Simulation summary

| crystal | symmetry | system | method | density of electronic states g(E) within roughly 0.2 eV on either side of the Fermi level [states/eV per atom] |
|---|---|---|---|---|
| MgPd8 | I4/mmm | - | DFT-LDA | 1.248 |
| intermetallic TiNbMo₄Ru₂(101̄0) | R3̄m | thickness t = 6.4 Å | HSE | 0.629 |